Computed values

## KYOS in Pmm2
PBEsol results
unit cell dimension a: 3.726 Å
unit-cell edge length b: 4.285 Å
cell parameter along the c axis: 6.558 Å
calculated density: 2.792 g cm⁻³
mean distance to the closest neighbouring atom: 2.402 Å

## Ge3SiO8 in P2/m, +1.6% biaxial strain in the (010) plane
PET-OMAD-S (machine-learned potential) results
strain energy: 5.352 meV/atom
average in-plane stress (tensile positive): 5.667 GPa

## ordered Ta0.5Nb0.5Bi in Cm
PET-OMat-S (machine-learned potential) results
lowest zone-center optical phonon frequency (negative if imaginary): 43.96 cm-1

## VSe2, sheet
LDA results
density of electronic states g(E) within roughly 0.2 eV on either side of the Fermi level: 0.846 states/eV per atom
largest local spin magnetic moment μ_spin: 0.000 μB

## SnZnTe2 (tin zinc telluride) in P-6m2
PBE+D3(BJ) results
density of electronic states g(E) within roughly 0.2 eV on either side of the Fermi level: 0.219 states/eV per atom

## ordered Zr0.25Ti0.75Se2 in P-4m2, biaxially strained by +1% in the (100) plane
PBEsol results
density of electronic states g(E) within roughly 0.4 eV on either side of the Fermi level: 0.420 states/eV per atom
strain energy: 1.513 meV/atom
average in-plane stress (tensile positive): 1.186 GPa

## rock-salt magnesium monoxide
PBE+U results
calculated energy band gap: 4.23 eV
measured: band gap = 7.7 eV (rock salt)

## PbGe2 (lead germanide) in P3m1, fixed SnGe2 cell
r2SCAN results
density of electronic states g(E) within roughly 0.4 eV on either side of the Fermi level: 0.188 states/eV per atom